AlN(10-10), with one OH on each top Al and one H on each top N, band of the antisymmetric Hf-N stretch of N bonded to two C and Hf (mixed with the rock of CH3 bonded to N; skeletal bend at N bonded to two C and Hf; 2 modes per cell) at the reacting site after the step O-H* + Hf(NMe2)4 → O-Hf(NMe2)3* + HNMe2, 0.9 nm² cell by r²SCAN+rVV10 (remark: noisy force constants; the product may have lower forms) -> k∥ (Cartesian, interatomic, along the bond) 14.7 eV/Å², relative contribution of the named vibration to the band 37 %